Calculated properties

Crystal; Symmetry; Case; Functional; Density of states within about 0.4 eV of the Fermi level [states/eV per atom]
AgAu2Mg2Sc2Zn; P-4m2; point defect Mg_Au^0 (site 1 of 2), 32-atom cell; DFT-HSE06; 0.425